Calculated properties

one C atom on a free-standing trigonal-prismatic (1H) WS2 monolayer with one missing S in each face at the closest possible spacing was studied in r2SCAN+rVV10 (remark: bonds of the sheet break open; only between two bound sites, not for getting free; leaving the opening costs more), where its zero-point correction to the barrier for crossing the sheet from where the species lands equals -0.02 eV.